Simulation summary

1. BaAgMgF6 in C2/m: r2SCAN shifted to the HSE06 gap optical absorption edge at 1 μm⁻¹ (direct transitions only) 3.10 eV, computed optical absorption onset relative to E_g 0.07 eV, optical absorption edge at 10 μm⁻¹ (direct transitions only) 3.10 eV, α at 589 nm (direct transitions only) 0.00 per μm, ideal solar cell efficiency for a 0.5 μm thick absorber with direct absorption only 2.5 %